DFT results

- monoclinic CsRb2NpF6 (C2/m): r2SCAN shifted to the HSE06 gap refractive index at 589 nm (along b) 1.47, refractive index at 589 nm (nearly perpendicular to the ab plane) 1.47, refractive index at 589 nm (at 8° from a) 1.51
- orthorhombic Li5YS4 (Immm): r2SCAN shifted to the HSE06 gap refractive index at 589 nm (along a) 2.18, refractive index at 589 nm (along b) 2.16, refractive index at 589 nm (along c) 2.11
- monoclinic MgSnF4 (C2/c): r2SCAN shifted to the HSE06 gap refractive index at 589 nm (at 42° from a) 1.73, refractive index at 589 nm (at 22° from c) 1.76, refractive index at 589 nm (along b) 1.76
- monoclinic RbAgSrCl4 (P2_1/m): r2SCAN+rVV10 shifted to the HSE06 gap refractive index at 589 nm (along b) 1.71, refractive index at 589 nm (at 46° from c) 1.73, refractive index at 589 nm (at 27° from a) 1.76
- trigonal NiSn2F6 (P-3): r2SCAN+U+rVV10 shifted to the HSE06 gap refractive index at 589 nm (across c) 1.89, refractive index at 589 nm (along c) 1.81
- Li3Y3PaS8 (R-3m): r2SCAN shifted to the HSE06 gap refractive index at 589 nm (across c) 2.33, refractive index at 589 nm (along c) 2.21
- orthorhombic Ce3AgS6 (Cmc2_1): r2SCAN shifted to the HSE06 gap refractive index at 589 nm (along a) 2.96, refractive index at 589 nm (along b) 2.70, refractive index at 589 nm (along c) 3.02
- tetragonal BaCuCm2O5 (P4/mbm): r2SCAN shifted to the HSE06 gap refractive index at 589 nm (across c) 2.22, refractive index at 589 nm (along c) 2.26
- RaGa2SiS6 (P1): r2SCAN shifted to the HSE06 gap refractive index at 589 nm (at 37° from a) 2.33, refractive index at 589 nm (at 39° from b) 2.33, refractive index at 589 nm (at 51° from b) 2.37
- BaTeF6 (Fdd2): r2SCAN shifted to the HSE06 gap refractive index at 589 nm (along a) 1.61, refractive index at 589 nm (along b) 1.62, refractive index at 589 nm (along c) 1.59
- Na2AgAsO4 (Pmn21): r2SCAN shifted to the HSE06 gap refractive index at 589 nm (along a) 1.74, refractive index at 589 nm (along b) 1.70, refractive index at 589 nm (along c) 1.71
- rhombohedral Na3Er3TeS8 (R-3m): r2SCAN shifted to the HSE06 gap refractive index at 589 nm (across c) 2.94, refractive index at 589 nm (along c) 2.51
- monoclinic C8H7FO3 (C2): r2SCAN+rVV10 shifted to the HSE06 gap refractive index at 589 nm (along b) 1.53, refractive index at 589 nm (at 39° from a) 1.76, refractive index at 589 nm (at 25° from c) 1.86
- monoclinic Rb2YAcSe4 (P2/m): r2SCAN+rVV10 shifted to the HSE06 gap refractive index at 589 nm (perpendicular to the ab plane) 2.24, refractive index at 589 nm (along b) 2.37, refractive index at 589 nm (along a) 2.38
- rhombohedral RbK2Cu3Sb2 (R-3m): r2SCAN+rVV10 shifted to the HSE06 gap refractive index at 589 nm (across c) 3.80, refractive index at 589 nm (along c) 3.30
- orthorhombic SrZnNi2F8 (Cmmm): r2SCAN+U shifted to the HSE06 gap refractive index at 589 nm (along a) 1.51, refractive index at 589 nm (along b) 1.50, refractive index at 589 nm (along c) 1.54
- monoclinic RbSb (P2_1/c): r2SCAN+rVV10 shifted to the HSE06 gap refractive index at 589 nm (at 10° from a) 2.99, refractive index at 589 nm (at 14° from c) 3.10, refractive index at 589 nm (along b) 3.78
- tetragonal Zr2Pd2GaSb (I-42d): r2SCAN shifted to the HSE06 gap refractive index at 589 nm (across c) 4.85, refractive index at 589 nm (along c) 5.34
- monoclinic CsAs3O8 (C2/c): r2SCAN shifted to the HSE06 gap refractive index at 589 nm (at 26° from c) 1.75, refractive index at 589 nm (along b) 1.76, refractive index at 589 nm (at 48° from a) 1.78
- LiEuF4 (I41/a): r2SCAN shifted to the HSE06 gap refractive index at 589 nm (across c) 1.47, refractive index at 589 nm (along c) 1.49
- rhombohedral Ac2MnPuS6 (R-3): r2SCAN shifted to the HSE06 gap refractive index at 589 nm (across c) 2.55, refractive index at 589 nm (along c) 2.49
- SD-Li2PO2N: r2SCAN shifted to the HSE06 gap refractive index at 589 nm (along a) 1.67, refractive index at 589 nm (along b) 1.70, refractive index at 589 nm (along c) 1.73
- orthorhombic Mn2SiO5 (Pnnm): r2SCAN+U shifted to the HSE06 gap refractive index at 589 nm (along a) 2.08, refractive index at 589 nm (along b) 1.93, refractive index at 589 nm (along c) 2.00
- tetragonal CsNa2SbO4 (I-42m): r2SCAN shifted to the HSE06 gap refractive index at 589 nm (across c) 1.71, refractive index at 589 nm (along c) 1.72